Crystal; Symmetry; Case; Functional; Result
CaRbSb; P4/nmm, no. 129; -; HSE06 hybrid DFT; "lattice constant a 5.391 Å; length of lattice vector c 8.525 Å; calculated density 3.314 g/cm³; mean nearest-neighbor separation 3.361 Å; separation of the closest pair of atoms 3.170 Å"
Hf4GaGeB2; Amm2; -; r2SCAN meta-GGA; "lattice constant a 13.88 Å; lattice parameter b 3.389 Å; length of lattice vector c 5.868 Å; calculated density 10.56 g/cm³; mean nearest-neighbor separation 2.491 Å; avg. distance from Ga to its 6 NNs 2.976 Å"
MgLa2Zn3Ga4; C222; Si substituting for Ga (site 2 of 3), 1 in 12; r2SCAN meta-GGA; "lattice constant a 6.133 Å; lattice parameter b 6.141 Å; length of lattice vector c 10.72 Å; average distance from the impurity site to the 4 nearest atoms 2.538 Å; relative change in mean atomic volume -0.363 %"
Al2Cu3Ni; P3m1, no. 156; point defect Pt(Ni) (next to 6 Cu and 6 Ni), 25% Pt; GGA-PBEsol; "lattice constant a 2.678 Å; length of lattice vector c 24.41 Å; average distance from the impurity site to the 12 nearest atoms 2.668 Å; relative change in mean atomic volume 1.939 %"
In3Ti2; P4/m, no. 83; vanadium substituting for Ti, 1 in 12; r2SCAN meta-GGA; "lattice constant a 6.766 Å; length of lattice vector c 4.311 Å; average distance from the impurity site to the 12 nearest atoms 3.023 Å; relative change in mean atomic volume -0.006 %"
Ag2CsBr3; Cmcm, no. 63; -; r2SCAN meta-GGA; "lattice constant a 10.58 Å; lattice parameter b 13.57 Å; length of lattice vector c 5.817 Å; calculated density 4.678 g/cm³; mean nearest-neighbor separation 2.868 Å; avg. distance from Br to its 2 NNs 2.716 Å"
MnFeCo2Ni4; P-4m2; -; r2SCAN meta-GGA; "lattice constant a 3.560 Å; length of lattice vector c 6.984 Å"
BaVAsO6; P312; -; HSE06 hybrid DFT; "lattice constant a 4.964 Å; length of lattice vector c 5.744 Å; calculated density 4.865 g/cm³; mean nearest-neighbor separation 1.927 Å; separation of the closest pair of atoms 1.827 Å"
Ni7PtGe5Si3; Pm, no. 6; point defect Cu(Ni) (site 2 of 7), 1 in 14; r2SCAN meta-GGA; "lattice constant a 5.291 Å; lattice parameter b 3.460 Å; length of lattice vector c 11.61 Å; average distance from the impurity site to the 10 nearest atoms 2.575 Å; relative change in mean atomic volume 0.745 %"
stannite SnZnCu2Se4; -; point defect Zr(Sn), 1 in 5; r2SCAN meta-GGA; "lattice constant a 5.700 Å; length of lattice vector c 11.37 Å; average distance from the impurity site to the 4 nearest atoms 2.561 Å; relative change in mean atomic volume -0.135 %"
SnGe5; P6_3mc, no. 186; -; r2SCAN meta-GGA; "lattice constant a 4.111 Å; length of lattice vector c 20.38 Å"
Ti4HfN4; I4/m, no. 87; -; r2SCAN meta-GGA; "lattice constant a 6.835 Å; length of lattice vector c 4.220 Å"